Simulation summary

Formula & System & Theory & Remark & Result \\
\hline
TiN (100), bare & reaction [CH3O]* + Ru(chd)(CO)3 → [CH3O]Ru(chd)(CO)2* + CO (Ru(chd)(CO)3 = tricarbonyl(1,3-cyclohexadiene)ruthenium) at a full inhibitor layer of trimethoxy(propyl)silane (bound by Si(nPr)(OMe)3 → SiC5H13O2* + CH3O*; 1.7 per nm²), less one molecule per cell,, 1.78 nm² cell, gas at 10 Pa & transition-state theory on optB88-vdW//r2SCAN+rVV10 & not checked against measurements; a spectator ligand has slipped on or left its metal; with estimated vibrations & log10[k(250 °C)/s⁻¹] for the adsorbed precursor state reacting -13.7 \\
amorphous HfO$_{2}$ with 6.7 OH/nm² & (cyclopentadienyl)tris(dimethylamido)zirconium adsorbed on a full inhibitor layer of (dimethylamino)trimethylsilane (bound by SiMe3(NMe2) + H* → SiC3H9* + C2H7N; 2.5 per nm²), 1.19 nm² cell, gas at 10 Pa & transition-state theory on rev-vdW-DF2//r2SCAN+rVV10 & not checked against measurements; one patch of a glass that a learned potential made; with estimated vibrations & log10 of the equilibrium fractional coverage by the intact molecule at 250 °C, ignoring reactions -9.5 \\